Task: estimate the rev-vdW-DF2//r2SCAN+rVV10 result for the etch step (*Si)GeCl3 + HCl(g) → *SiH + GeCl4(g) (HCl breaking the last Ge-Si back bond; once the site has reacted with 2 Cl2; Ge in place of the reacting Si atom) on Si(100)-(2×1), with one Cl on each dimer atom (1.18 nm² cell) (remark: not checked against measurements; includes the strain of a crowded layer).
Answer: energy of adsorption before the reaction step (negative if bound) -0.22 eV, ΔE (separated reactants → separated products) -2.02 eV, E(adsorbed products) − E(separated reactants) -2.29 eV and product desorption energy 0.27 eV